DFT results

LuPb2 (space group P6/mmm)
functional: r²SCAN
magnetic moment: 0.00 Bohr magnetons per atom

UHfN2 (space group I41/amd)
functional: r²SCAN
D_calc: 14.04 g/cm^3
decomposition energy ΔEd (compound minus competing phases): 134 meV atom⁻¹
energy of cohesion: 7.01 eV per atom
density of states at the Fermi level: 0.46 per eV per atom